First-principles data

1. In-Ga-Zn oxide (amorphous, 1:3:6 metal atomic ratio), O atom (bonded to 1 Ga and 2 Zn; 3.43 Å from the defect) at interstitial H (charge -1; as a hydroxyl; nearest metals Zn at 2.5 Å, Zn at 2.5 Å, Zn at 2.6 Å, Zn at 2.8 Å and Zn at 3.0 Å): HSE06 on r2SCAN geometries (remark: such values missed their lab check; a learned potential made the glass; it may ionize in a larger cell; metals trap two of the electrons, and in HSE06 such forms are almost never as stable as charge +1) ¹⁷O C_Q 5.74 MHz
2. a free-standing (001) film of 6 cation layers cut from polar orthorhombic (Pca21) Hf0.5Zr0.5O2, polar axis c, Hf and Zr in alternate planes, with 2 H2O taken up on each face per 26 Å² cell, faces named by its polarization as cut: HSE06 on r2SCAN+rVV10 geometries (remark: not checked against measurements; the film left that phase as it relaxed, and what it became depends on the search; sensitive to the arrangement of H) vacuum level on the side the polarization points toward minus that on the opposite side 0.00 eV
3. O vacancy with extra NH, near the a-Al₂O₃/a-In₃GaZn₂O₈ interface, 0.4 Å into the a-Al₂O₃ from interface 1: HSE (remark: one site in one model) total spin magnetization in charge state 0 0.00 μB
4. wurtzite Al0.67Sc0.33N with Zn on 8.33% of the cation sites and O on 8.33% of the anion sites, stress-free, one quasi-random Al28Sc16Zn4N44O4 cell, single domain: r2SCAN+rVV10 (remark: not checked against measurements) piezoelectric stress coefficient e33 2.96 C/m², piezoelectric stress coefficient e31 -0.79 C/m², piezoelectric stress coefficient e15 -0.22 C/m², e31,f -2.85 C/m²
5. CH₃O_ad → HCHO_ad + H_ad on δ-Ni₂Si (100) (Ni-terminated, axes b < a < c): r2SCAN+rVV10//rev-vdW-DF2 (remark: the same calculation in rev-vdW-DF2 missed its lab check) forward barrier Ea,fwd, referenced to the adsorbed reactant 1.01 eV
6. Cl substituting for W at the (114)[1-10] symmetric tilt grain boundary in C11b WSi2, one solute atom per 0.82 nm²: GGA-PBEsol (remark: not checked against measurements; the solute relaxes over 1 Å off that site) minimum segregation energy over all sites, relative to a substitutional site in bulk WSi₂ (negative if bound) -2.02 eV
7. gas-phase dissociative electron attachment e⁻ + SiCl3(StBu) → SiCl2(StBu) + Cl⁻: r2SCAN-D4//ωB97X-D3(BJ) (remark: not checked against measurements) 0 K thermochemical threshold energy 0.90 eV
8. the reaction CH2C(N)NH2* → CH2C(N)NH* + H* on Ni/Si-terminated NiSi(111): harmonic transition-state theory on r2SCAN+rVV10//rev-vdW-DF2 (remark: the same calculation in rev-vdW-DF2 missed its lab check on barriers; the surface itself rearranges) base-10 logarithm of the forward reaction rate constant in s⁻¹ at 200 °C 3.0, base-10 logarithm of the forward reaction rate constant in s⁻¹ at 300 °C 4.6, base-10 logarithm of the forward reaction rate constant in s⁻¹ at 400 °C 5.7, log10(k_rev/s⁻¹) at 300 °C, per site at unit coverages 0.0
9. methyl-functionalized amorphous SiO₂ (model of SiOCH) with 2.8 Si-CH₃/nm² and 1.4 OH/nm², full inhibitor layer of acetic acid (bound by AcOH + OH* → C2H3O2* + H2O), supercell area 1.45 nm², surface density 0.7 molecules per nm²: r2SCAN+rVV10 (remark: another form might fill its gaps; one patch of a glass that a learned potential made; the slab may have a lower form) absolute energy of the slab's highest occupied level (vs. vacuum) -6.81 eV, slab CBM vs. vacuum -1.02 eV
10. Cl on Se's site beside Cl on Se's site in the same plane in free-standing monolayer 2H-WSe2: r2SCAN+rVV10 (remark: not checked against measurements) binding energy Eb (> 0 is attractive) for neutral defects 0.40 eV
11. S at the Σ7 (111) twist grain boundary in fcc Cu, one solute atom per 1.16 nm²: GGA-PBEsol (remark: only its sign in r2SCAN was checked against measurements) Rice-Wang strengthening energy per solute atom (positive = strengthening, negative = embrittling), solute left at its as-cleaved site -0.87 eV
12. TS of the protolysis MoCl₅(g) + CH₃OH(g) → Mo(CH₃O)Cl₄(g) + HCl(g), on the doublet surface: ωB97X-D3(BJ) magnitude of ν_imag 903 cm^-1, Σq_Hirshfeld (atoms of reactant 1) -0.07 e, α minus β electron population on the first reactant's atoms 1.00
13. gas-phase reaction Al(CH3CH(CH2)CH3)2(CH3) → Al(CH3CH(CH2)CH3)2 + CH3: a collision-limit estimate on ωB97M-V//PBE0-D3(BJ) with Lindemann falloff (remark: not checked against measurements) log₁₀ kub (s⁻¹), upper bound at T = 300 °C and p(N₂) = 100 Pa -14.9
14. Ir (Fm-3m, cubic), compression ∥ [111], all other σij = 0: r²SCAN (remark: past the first instability in r2SCAN) d_min(Ir–Ir) at peak stress (neighbor pairs of the unstrained lattice) 2.53 angstrom, maximum Ir-Ir distance at maximum stress among pairs that are neighbors at zero strain 2.90 angstrom
15. Al/Ni-terminated NiAl(110) with adsorbed CCCC: optB88-vdW//rev-vdW-DF2 (remark: the same calculation in rev-vdW-DF2 missed its lab check) formation energy ΔEf with respect to gaseous CH₄ and H₂ 8.06 eV
16. the reaction CHOH* → HCO* + H* on Si-terminated C49-TiSi2(021) (axes a < c < b): r2SCAN+rVV10//rev-vdW-DF2 (remark: the same calculation in rev-vdW-DF2 missed its lab check) forward barrier Ea,fwd, referenced to the adsorbed reactant 0.47 eV
17. a 3-layer stack of WSi2N4 in AbBcBbA CaAbAaC AcCbCcA stacking, sites lettered from the bottom, anions in capitals: HSE06-D3(BJ) on r2SCAN+rVV10 geometries (remark: not checked against measurements) potential step (top vacuum minus bottom vacuum) -129.5 mV, 2D electric polarization along the upward surface normal -1.147 pC/m
18. the gas-phase reaction MoOF4 + HOSiH2OSiH2OH → Mo(OSiH2OSiH2OH)(OH)F4, path: proton relay through the neighboring OH; second reactant: a molecular model of a pair of neighbouring silanols; surface modeled: silica: transition-state theory with Eckart tunneling on PBE0-D3(BJ)//ωB97X-D3(BJ) (remark: not checked against measurements; the direct proton transfer may be lower) base-10 logarithm of the limiting high-pressure rate constant k∞ in cm³ molecule⁻¹ s⁻¹ at 100 °C -23.2, base-10 logarithm of the limiting high-pressure rate constant k∞ in cm³ molecule⁻¹ s⁻¹ at 200 °C -21.8, base-10 logarithm of the limiting high-pressure rate constant k∞ in cm³ molecule⁻¹ s⁻¹ at 300 °C -20.9, base-10 logarithm of the limiting high-pressure rate constant k∞ in cm³ molecule⁻¹ s⁻¹ at 400 °C -20.2
19. zinc blende SiGe, Ag replacing Si (AgSi), ordered alloy, lowest-energy configuration for each charge state: r²SCAN (remark: the spin is unsure; not checked against measurements) minimum principal component of the elastic dipole tensor, charge state -1, Fermi level at the valence band maximum (positive for expansion) 1.3 eV, P2 (principal elastic dipole components ordered P1 ≤ P2 ≤ P3, positive = expansive), q = -1, EF = E_VBM 1.5 eV, maximum principal elastic dipole, charge -1, EF − E_VBM = 0 (positive for expansion) 7.9 eV
20. amorphous Al₂O₃ network, reaction Al-O + H2O → Al-OH + H-O of one molecule with one Al-O bond, post-reaction configuration for one typical 1.95 Å bond, original first shell of the attacked Al: 5 O, of the leaving O: 3 Al at 98° and 121° to the bond: r2SCAN+rVV10 (remark: a learned potential made the glass; other bonds change too) Al–O distance for the scissile bond (attacked to departing atom) 3.12 angstrom, distance from the molecule-derived O to the attacked Al site 2.02 angstrom, r(O_mol···H_transferred) 3.06 angstrom, distance between the leaving O and the transferred H 0.97 angstrom
21. clean ruthenium (0001) surface, (dimethylamino)dimethyl(octyl)silane adsorbed, A = 1.57 nm² per cell: rev-vdW-DF2//r2SCAN+rVV10 (remark: this method missed its lab check on desorption; crowded by its periodic images) E_ads of the molecule (negative = bound) -1.87 eV
22. amorphous In-Ga-Zn oxide (In:Ga:Zn = 3:1:2), O atom (bonded to 2 In, 1 Ga and 1 Zn; 2.95 Å from the defect) at interstitial H (charge -1; as a hydroxyl; nearest metals Zn at 2.2 Å, In at 2.4 Å, In at 2.6 Å, In at 2.7 Å and Ga at 3.0 Å): r²SCAN (remark: such values missed their lab check; a learned potential made the glass; metals trap two of the electrons, and in HSE06 such forms are almost never as stable as charge +1) ¹⁷O C_Q 3.32 MHz, ηQ 0.78
23. lone C ad-atom directly on AlN(10-10), with no layer in between: transition-state theory on HSE06//r2SCAN+rVV10 with r2SCAN+rVV10's prefactor (remark: the same calculation in r2SCAN+rVV10 missed its lab check on barriers) adatom hop rate per path along the second-easiest diffusion direction at 25 °C 1.5e-33 s⁻¹, adatom hop rate per path along the second-easiest diffusion direction at 100 °C 2.5e-24 s⁻¹, adatom hop rate per path along the second-easiest diffusion direction at 250 °C 8.4e-14 s⁻¹, adatom hop rate per path along the second-easiest diffusion direction at 400 °C 5.8e-08 s⁻¹
24. the reaction MoF* → Mo* + F* on Mo(110): rev-vdW-DF2 (remark: this method missed its lab check) forward barrier Ea,fwd, referenced to the adsorbed reactant 0.58 eV
25. O vacancy with added NH near the interface of Si4O5N2 on Si(001), 0.3 Å into the a-Si₄O₅N₂ from interface 1: HISS (remark: one site in one model; one charge is only metastable; the passivant doesn't stay bonded at the defect; its rebonding leaves an atom further out short of a bond; the same calculation in HSE06 missed its lab check) thermodynamic transition level ε(0/-2) relative to the Si valence band maximum 2.77 eV
26. gaseous TaF4(NHtBu), name: (tert-butylamido)tetrafluorotantalum: PBE0-D3(BJ)//ωB97X-D3(BJ) (remark: not checked against measurements; the ion is at best metastable) AIE 8.95 eV
27. gas-phase reaction e + GaCl₂(OCH₂CF₃) → GaCl(OCH₂CF₃)⁺ + Cl + 2e with rearrangement of the fragment ion: ωB97M-V//ωB97X-D3(BJ) (remark: not checked against measurements) 0 K thermochemical threshold energy 11.77 eV
28. amorphous Si₃N₄, surface groups: 4.3 NH₂/nm² + 4.3 NH/nm², inhibitor layer of trichloro(propyl)silane (bound by Si(nPr)Cl3 + H* → SiC3H7Cl2* + HCl), A = 1.16 nm² per cell: optB88-vdW//r2SCAN+rVV10 (remark: r2SCAN+rVV10 missed its lab check on layers' densities and losses; one patch of a glass that a learned potential made; sensitive to the site; the slab has a lower form) saturation coverage, until sites run out or further molecules gain over 0.8 eV less than the first 2.6 molecules per nm²
29. Sc + Rh system (two neutral atoms in free space), lowest potential curve found, separated-atom asymptote set to zero: scalar-relativistic MP2 (remark: not checked against measurements; far from CCSD(T), as second order isn't enough) V(r = 1.3 Å) 16.35 eV, V(r = 1.4 Å) 5.997 eV, V(r = 1.5 Å) -0.244 eV, V(r = 1.6 Å) -3.791 eV, V(r = 1.8 Å) -6.456 eV
30. zircon-type ZrSiO₄, W in an interstitial position (Wᵢ): r2SCAN with HSE06 band edges (remark: a lower state may be missing; spin-orbit coupling matters here, and is left out; less sure for a partly filled d or f shell; an unsure finite-size correction; the host's gap may be too narrow) (+6/+5) defect level above the top of the valence band 1.34 eV, (+6/+5) defect level below the bottom of the conduction band 5.10 eV, (+5/+3) defect level above the top of the valence band 2.57 eV, (+5/+3) defect level below the bottom of the conduction band 3.88 eV, (+3/+2) defect level above the top of the valence band 3.04 eV, (+3/+2) defect level below the bottom of the conduction band 3.41 eV
31. solute C at the coherent Rh(111)/Ru(0001) heterointerface, interfacial solute density of one atom per 0.75 nm², 1:1 surface cells in coincidence at 0°, ruthenium layer strained by -0.6% and -0.6%: GGA-PBEsol (remark: the same calculation in r2SCAN missed its lab check; an idealized interface, with no sites tried inside the Ru; the conductor would break within itself first) Rice-Wang change in work of separation per solute atom, solute on the Rh fracture surface (negative if embrittling) -0.59 eV
32. HfO₂ (Pca2₁, orthorhombic), Al replacing Hf (AlHf), charge +1, spin 1, about C1 symmetry, nucleus: O with 1 Al at 1.95 Å and 2 Hf at 2.05 to 2.20 Å, 2.42 Å from the atom with the most spin: r2SCAN on HSE06 geometries (remark: a lower, rearranged state exists; the electron may be partly the host's own) ¹⁷O NQCC -1.80 MHz, site spin magnetisation (Voronoi-cell integration) 0.191 electrons